DFT results

Fe2CoPt2Ni3 in Pmm2 by r²SCAN -> electronic DOS in a window of about ±0.2 eV centered on the Fermi energy 0.410 states/eV per atom, DOS spin polarization near E_F -31.11 %, highest spin moment of any atom 3.228 μB
TaAl3 in P4/mmm by PBE -> electronic DOS in a window of about ±0.2 eV centered on the Fermi energy 0.420 states/eV per atom, average Fermi velocity 5.889 10⁵ m/s
L12 LuAl3 in Pm-3m, +1% biaxial strain in the (001) plane by PBE -> electronic DOS in a window of about ±0.2 eV centered on the Fermi energy 0.361 states/eV per atom, strain energy per atom 1.626 meV/atom, average in-plane stress (σ_xx + σ_yy)/2 (tensile > 0) 1.685 GPa
Pd in Im-3m by PBEsol -> electronic DOS in a window of about ±0.2 eV centered on the Fermi energy 1.244 states/eV per atom, average Fermi velocity 4.918 10⁵ m/s
CoNiSi4 in R-3m, (10-10) in-plane biaxial strain of -1% by PBEsol -> electronic DOS in a window of about ±0.2 eV centered on the Fermi energy 0.175 states/eV per atom, strain energy per atom 2.593 meV/atom, average in-plane stress (σ_xx + σ_yy)/2 (tensile > 0) -3.324 GPa
D022 VPd3 in I4/mmm, (001) in-plane biaxial strain of -1.2% by PBEsol -> electronic DOS in a window of about ±0.2 eV centered on the Fermi energy 0.838 states/eV per atom, average Fermi velocity 3.007 10⁵ m/s, DOS spin polarization near E_F 19.81 %, highest spin moment of any atom 0.351 μB, strain energy per atom 3.658 meV/atom, average in-plane stress (σ_xx + σ_yy)/2 (tensile > 0) -3.380 GPa
Hf3Ru3BiAs2 in P3 by PBEsol -> electronic DOS in a window of about ±0.2 eV centered on the Fermi energy 0.476 states/eV per atom
Sr2ZrNbO6 in P4/mmm, P4/mmm before relaxation by LDA -> electronic DOS in a window of about ±0.2 eV centered on the Fermi energy 0.250 states/eV per atom
NbMo3C2N2 in P3m1, uniaxial strain ∥ [11-20]: +1.6% by LDA -> electronic DOS in a window of about ±0.2 eV centered on the Fermi energy 0.354 states/eV per atom
WReS4, 2D slab by LDA -> electronic DOS in a window of about ±0.2 eV centered on the Fermi energy 0.455 states/eV per atom
A15 Mo3Ir, (001) in-plane biaxial strain of +2.4% by r²SCAN -> electronic DOS in a window of about ±0.2 eV centered on the Fermi energy 1.153 states/eV per atom
HfSi2 in P6/mmm by PBEsol -> electronic DOS in a window of about ±0.2 eV centered on the Fermi energy 0.527 states/eV per atom, average Fermi velocity 7.416 10⁵ m/s, total energy with respect to the Cmcm structure 420.6 meV/atom
Ag2AlBC2 in P-6m2 by rev-vdW-DF2 -> electronic DOS in a window of about ±0.2 eV centered on the Fermi energy 0.237 states/eV per atom
TaNbS4 in P-6m2 by PBE -> electronic DOS in a window of about ±0.2 eV centered on the Fermi energy 0.798 states/eV per atom
ZrAs in F-43m by revPBE -> electronic DOS in a window of about ±0.2 eV centered on the Fermi energy 0.717 states/eV per atom, average Fermi velocity 4.182 10⁵ m/s, total energy with respect to the P63/mmc structure 679.6 meV/atom
NaAg2 in Fd-3m by PBE -> electronic DOS in a window of about ±0.2 eV centered on the Fermi energy 0.270 states/eV per atom
ordered Ba0.5Ca0.5AuSi in Pmm2, uniaxial strain ∥ [001]: -4.5%, transverse dimensions constant by PBE -> electronic DOS in a window of about ±0.2 eV centered on the Fermi energy 0.534 states/eV per atom
Au2Ni3Sn2 in Cm, uniaxial strain ∥ [010]: -0.8% by PBE -> electronic DOS in a window of about ±0.2 eV centered on the Fermi energy 0.652 states/eV per atom, strain energy per atom 0.255 meV/atom, uniaxial stress (+ tensile, − compressive) -0.544 GPa
ordered ReS1.5Se0.5 in P3m1, under 1.5 GPa by LDA -> electronic DOS in a window of about ±0.2 eV centered on the Fermi energy 0.858 states/eV per atom
Hf4C3N in R-3m by AM05 -> electronic DOS in a window of about ±0.2 eV centered on the Fermi energy 0.150 states/eV per atom
GdRu2Ge2 in I4/mmm by PBEsol -> electronic DOS in a window of about ±0.2 eV centered on the Fermi energy 0.582 states/eV per atom, DOS spin polarization near E_F -7.51 %, highest spin moment of any atom 6.802 μB
Ta2W2CN in P2/m, uniaxial strain ∥ [100]: +1.5%, transverse dimensions constant by PBEsol -> electronic DOS in a window of about ±0.2 eV centered on the Fermi energy 0.453 states/eV per atom, strain energy per atom 4.118 meV/atom, uniaxial stress (+ tensile, − compressive) 6.924 GPa
Ni3Ag3Sn2 in Pmm2 by optB88-vdW -> electronic DOS in a window of about ±0.2 eV centered on the Fermi energy 0.621 states/eV per atom
PdSTe in P3m1, in the HfSTe lattice by PBE+D3(BJ) -> electronic DOS in a window of about ±0.2 eV centered on the Fermi energy 0.343 states/eV per atom, average Fermi velocity 2.764 10⁵ m/s, intraband plasma frequency ω_p (isotropic average) 1.542 eV, unscreened plasma energy in the basal plane 1.519 eV, Drude plasma energy ħω_p along the c axis 1.586 eV, bulk resistivity × MFP, directional mean 59.45 10⁻¹⁶ Ω m²